At the PBE level, rhombohedral ordered AlAs0.75Sb0.25 in R3m (ε_biax = +1% in the (0001) plane) shows a lattice strain perpendicular to the (0001) planes of -0.482 %.
At the PBEsol level, SrCaCd4Sb4 in P-3m1 (-0.5% biaxial strain in the (0001) plane) shows a lattice strain perpendicular to the (0001) planes of 0.385 %.
According to PBEsol, Ir3Co7 in P3m1 (-0.5% biaxial strain in the (0001) plane) has a lattice strain perpendicular to the (0001) planes of 0.313 %.
According to PBEsol, InGa2AlSe6 in R3 (-1.6% biaxial strain in the (0001) plane) has a lattice strain perpendicular to the (0001) planes of 1.238 %.
According to PBE+D3(BJ), trigonal sulphur in P3121 (ε_biax = +0.75% in the (0001) plane) has a lattice strain perpendicular to the (0001) planes of -0.133 %.
At the r2SCAN+D3(BJ) level, 2H-NbSe2 in P63/mmc (+0.5% biaxial strain in the (0001) plane) shows a lattice strain perpendicular to the (0001) planes of -0.293 %.
According to rVV10, hexagonal TiMoTe4 in P-6m2 (ε_biax = +2.4% in the (0001) plane) has a lattice strain perpendicular to the (0001) planes of -1.548 %.
According to PBE+D3(BJ), trigonal TiWS3Se in P3m1 (ε_biax = +0.75% in the (0001) plane) has a lattice strain perpendicular to the (0001) planes of -0.291 %.